Calculated properties

Within PBE, ZrTiGe2Si2 (P2) (-1% biaxial strain in the (001) plane) is found to have a density of states within about 0.4 eV of the Fermi level of 0.374 states/eV per atom, an energy relative to the unstrained cell of 2.881 meV/atom and a mean in-plane stress, positive in tension of -2.694 GPa.
A sheet of Zr2Sn2SSe7 was studied in WC, where its work function equals 5.86 eV.
TaCdPb3P4 (P-43m, #215) (at 8 GPa) was studied in WC, where its density of states within about 0.2 eV of the Fermi level equals 0.535 states/eV per atom.
LaH2F (P6/mmm) was studied in GW (G₀W₀@PBE) (remark: doubtful: the step to a band edge, which was taken from another method's bands, may not hold here), where its calculated band gap equals 3.61 eV.
MoTiS4 (P-6m2, #187) (+1.5% uniaxial strain along [1-100]) was studied in LAK (remark: doubtful: the average over energy may be far from the value at the Fermi level itself, and can even change the other way), where its density of states within about 0.2 eV of the Fermi level equals 0.141 states/eV per atom.
Within r²SCAN+D3(BJ), SnZnSeTe (P-6m2, #187) (on the lattice of CdSnSeTe) is found to have a mean distance to the nearest neighbour of 2.697 Å and a mean distance from the Zn site to its 3 nearest neighbours of 2.619 Å.
Within PBEsol, AlSc2YN4 (Cm, #8) (+1% biaxial strain in the (001) plane) is found to have an energy relative to the unstrained cell of 2.871 meV/atom and a mean in-plane stress, positive in tension of 3.747 GPa.
Al2ZnSiN4 (Pm, #6) was studied in PET-OMat-S (machine-learned potential), where its volume equals 10.6 Å³ per atom.
Within PBE, AlGa3O6 (Cm, #8) (+0.5% biaxial strain in the (100) plane) is found to have a longest distance from O to its first shell of neighbours of 2.107 Å and a strain normal to the (100) plane of -0.567 %.
NiPt2IrSi4 (Pm, #6) (+1% biaxial strain in the (010) plane) was studied in PBEsol, where its lattice constant a equals 5.434 Å, its lattice constant b equals 3.462 Å, its lattice constant c equals 5.955 Å, its density equals 11.17 g/cm³, its mean distance to the nearest neighbour equals 2.371 Å and its shortest distance from Pt to its first shell of neighbours equals 2.406 Å.
Within PBE, AlB2-type HfB2 (P6/mmm) (+3% uniaxial strain along [0001], other dimensions held) is found to have a density of states within about 0.2 eV of the Fermi level of 0.097 states/eV per atom, an energy relative to the unstrained cell of 11.49 meV/atom and a uniaxial stress, positive in tension of 12.38 GPa.
Within GFN1-xTB (tight binding), NiCoSi4 (I41/amd, #141) is found to have a volume of 14.2 Å³ per atom.
Within PBE, In2BPSb2 (P3m1, #156) is found to have an elastic constant C33 of 113.8 GPa, an elastic constant C44 of 25.24 GPa, a Poisson's ratio (Hill average) of 0.301, a Vickers hardness (empirical estimate) of 3.687 GPa, a longitudinal speed of sound in a polycrystal of 4.014 km/s and a transverse speed of sound in a polycrystal of 2.144 km/s.
Within r2SCAN, GeC2O6 (C222, #21) (remark: doubtful) is found to have a hole mass (harmonic mean over directions) of 2.406 m_e.
MgHgO2 (P3m1) was studied in PBEsol, where its lowest optical phonon at the zone centre (negative if imaginary) equals 31.94 cm⁻¹.
Within LDA, Ti3ZrO8 (C222, #21) (+3% uniaxial strain along [001]) is found to have a calculated smallest direct gap of 2.029 eV.
Pb5S4Se (I4/mmm) (at 1.5 GPa) was studied in MACE-MPA-0 (machine-learned potential), where its volume equals 27.1 Å³ per atom.
Within HSE06@PBE, HfY2GeO7 (Cm, #8) (at 5 GPa) is found to have a calculated smallest direct gap of 3.789 eV.
Within PBE, CdZnTe2 (P-4m2) (-3% biaxial strain in the (001) plane) (remark: doubtful) is found to have a mean electronic relative permittivity of 9.328 and a long-wavelength refractive index (mean over directions) of 3.054.
Within SCAN, TaMoS3Se (P-6m2, #187) (on the lattice of MoReS3Se) (remark: doubtful: the average over energy may be far from the value at the Fermi level itself, and can even change the other way) is found to have a density of states within about 0.4 eV of the Fermi level of 0.294 states/eV per atom.
SnCd2GeAs4 (I-4, #82) was studied in B3LYP (remark: doubtful: the run may have ended in a false, metastable or unconverged electronic or spin state), where its calculated smallest direct gap equals 0.184 eV.
PtCu5 (R-3m) was studied in rev-vdW-DF2, where its density of states within about 0.2 eV of the Fermi level equals 0.428 states/eV per atom.
InNaO (P4/mmm) was studied in LDA, where its energy of formation equals -1.21 eV per atom.
MgS3 (P-421m, #113) was studied in PBEsol, where its hole mass (harmonic mean over directions) equals 0.668 m_e, its elastic constant C11 equals 99.10 GPa, its elastic constant C12 equals 59.27 GPa, its elastic constant C13 equals 0.37 GPa and its elastic constant C33 equals 10.19 GPa.